DFT results

crystal; symmetry; theory; result
tetragonal La₂Rh₄InGe₃; P4̄m2; DFT (r2SCAN); "CIELAB lightness 76; a* value 1; CIELAB yellow-blue coordinate b* 3; C* 3"
monoclinic Y₂Pt; C2/m; DFT (r2SCAN); heat of formation -0.95 eV per atom